Simulation summary

Formula  Space group  System  Theory  Result
Cs5RbBr6  P2/m  constrained to the Cs5RbI6 lattice  hybrid DFT (HSE06)  calculated E_gap 4.74 eV
ScB3N4  Imm2  at 3 GPa  rVV10  lattice parameter along the a axis 2.662 Å; unit-cell parameter b 11.18 Å; c-axis lattice parameter 5.137 Å; ρ_calc 2.898 g cm⁻³; avg. NN distance r_NN 1.525 Å; mean bond length between the Sc site and its 3 nearest neighbours 1.859 Å
Heusler FeCo2In  Fm-3m  at 9 GPa  DFT-PBEsol  calculated E_gap 0.00 eV
ordered Si0.5Sn0.25Ge0.25  P-4m2  -  hybrid DFT (HSE06)  calculated lowest direct bandgap 0.870 eV
MgPtO2  R-3m  -  SevenNet-0 (machine-learned potential)  lowest q = 0 optical phonon frequency ν_opt (minus sign if imaginary) -55.21 1/cm
Ba2SrTi3O9  Cmmm  uniaxial strain ε = +1.2% along [100]  AM05  harmonic mean of the directional hole effective masses 1.137 m_e
MoCrSi2  P2_1  under biaxial strain of +1.6% in the (100) plane  LDA+SOC  electronic DOS in a window of about ±0.2 eV centered on the Fermi energy 0.940 states/eV per atom
ZrTi4V2N7  R3m  -  rVV10  electronic DOS in a window of about ±0.4 eV centered on the Fermi energy 0.545 states/eV per atom